Calculated properties

MgMo5O8 (P21/c) | HSE | calculated bandgap energy 0.69 eV